Crystal  Symmetry  System  lab value  Functional  Result
LiKSO4  I-4, #82  using the LiAgSO4 cell parameters  unstrained LiKSO4 (P63): refractive index 1.4723 (at 589 nm, in the basal plane, 298 K)  HSE06+BSE  binding energy of the lowest direct exciton 1.687 eV; refractive index at 589 nm with excitons 1.551
K2ZrF6  P-62m  on the lattice of K2UF6  unstrained K2ZrF6 (monoclinic, C2/c): refractive index 1.455 (at 589 nm)  HSE06+BSE  binding energy of the lowest direct exciton 2.828 eV; energy of the lowest bright exciton 6.167 eV; refractive index at 589 nm with excitons 1.574
CsBrF2  P6_3/mmc, #194  using the CsIF2 cell parameters  -  HSE06+BSE  binding energy of the lowest direct exciton 4.229 eV; energy of the lowest bright exciton 2.929 eV
Hf2TiSiO8  P2/m  at 6 GPa  -  HSE06+BSE  binding energy of the lowest direct exciton 0.529 eV; refractive index at 589 nm with excitons 2.200
Mg4HfSiO8  P3m1, #156  -  -  HSE06+BSE  binding energy of the lowest direct exciton 0.824 eV; reflectance at 589 nm 7.874 %; refractive index at 589 nm 1.780
delafossite YCuO2  R-3m, #166  biaxial ε_∥ = +3%, (0001) plane  -  HSE06+BSE  binding energy of the lowest direct exciton 0.930 eV; energy of the lowest bright exciton 3.365 eV; refractive index at 589 nm with excitons 2.355
Sr2MoO5  I4mm  -  -  G0W0+BSE  binding energy of the lowest direct exciton 2.136 eV; energy of the lowest bright exciton 3.427 eV; refractive index at 589 nm with excitons 1.856
face-centered cubic argon  -  -  exciton binding energy 2.36 eV (fcc, Wannier series Rydberg, fitted for n >= 2), refractive index 1.29 (solid, at 488 nm, 60 K)  HSE06+BSE  binding energy of the lowest direct exciton 2.462 eV; energy of the lowest bright exciton 7.737 eV; refractive index at 589 nm with excitons 1.397